Al1 Mo5 Pt1 Ti1 (Pmm2, No. 25), neutral titanium on the aluminum site, cell size N_atoms = 32
functional: SOGGA
average DOS within approximately ±0.4 eV of the Fermi level: 0.911 states/eV per atom

Al1 Co3 Ge2 Ti2 W1 (Pm, No. 6)
functional: HSE06
average DOS within approximately ±0.4 eV of the Fermi level: 0.339 states/eV per atom
near-E_F spin polarization: 4.77 %
maximum site-projected spin moment: 1.695 μ_B

dimolybdenum carbide (P-31m, No. 162), magnesium on the molybdenum site, 1-in-18 replacement
functional: BEEF-vdW
average DOS within approximately ±0.4 eV of the Fermi level: 0.592 states/eV per atom

Ag1 Co1 Mo6 (Pm-3, No. 200), platinum on the silver site, 1-in-4 replacement
functional: PBEsol
average DOS within approximately ±0.4 eV of the Fermi level: 1.043 states/eV per atom
near-E_F spin polarization: -11.46 %
maximum site-projected spin moment: 0.831 μ_B

Ag3 La1 Zn2 (P6/mmm, No. 191), neutral zinc vacancy, cell size N_atoms = 36
functional: HISS
average DOS within approximately ±0.4 eV of the Fermi level: 0.479 states/eV per atom

SrHgSn (Cmc21), La substituting for Sr, 1 in 8
functional: PBEsol
average DOS within approximately ±0.4 eV of the Fermi level: 0.326 states/eV per atom

Ge2 In1 Sr5 (Fmmm, No. 69), neutral germanium on the indium site, cell size N_atoms = 32
functional: rev-vdW-DF2
average DOS within approximately ±0.4 eV of the Fermi level: 0.717 states/eV per atom

B2 Pd3 (R-3c, No. 167)
functional: BLYP
average DOS within approximately ±0.4 eV of the Fermi level: 0.193 states/eV per atom

CaNb11Au4 (Immm), close pair
functional: r²SCAN
average DOS within approximately ±0.4 eV of the Fermi level: 0.994 states/eV per atom
pair interaction energy E_int (negative values indicate attraction): -0.413 eV

NiAs-type scandium monotelluride, manganese on the scandium site, 1-in-18 replacement
functional: HISS
average DOS within approximately ±0.4 eV of the Fermi level: 0.040 states/eV per atom
near-E_F spin polarization: -0.65 %
maximum site-projected spin moment: 4.670 μ_B

Al1 Zn1 (P4/mmm, No. 123), cadmium on the zinc site, 1-in-16 replacement
functional: HISS
average DOS within approximately ±0.4 eV of the Fermi level: 0.282 states/eV per atom

Ni1 Rh4 Sb3 Sr2 (P-4m2, No. 115), neutral strontium on the rhodium site (site 3 of 3), cell size N_atoms = 30
functional: r²SCAN
average DOS within approximately ±0.4 eV of the Fermi level: 0.689 states/eV per atom
near-E_F spin polarization: -12.25 %
maximum site-projected spin moment: 0.399 μ_B

HfPt2NiSi4 (Pm)
functional: BLYP
average DOS within approximately ±0.4 eV of the Fermi level: 0.357 states/eV per atom

Nb1 Ru4 Ta3 (P4/mmm, No. 123), nickel on the ruthenium site (site 1 of 4), doped with 12.5% nickel
functional: r²SCAN
average DOS within approximately ±0.4 eV of the Fermi level: 0.797 states/eV per atom

Ba1 Ge2 Y1 Zn2 (P6₃/mmc, No. 194), silver on the zinc site, 1-in-12 replacement
functional: r²SCAN
average DOS within approximately ±0.4 eV of the Fermi level: 0.470 states/eV per atom

La2BiO2 (I4/mmm)
functional: HSE06
average DOS within approximately ±0.4 eV of the Fermi level: 0.138 states/eV per atom